SiMe3(OiPr), 220 °C by B3LYP-D3(BJ) saddle energies with OrbMol vibrations in transition-state theory → log (base 10) of the selectivity factor for oxide 3.23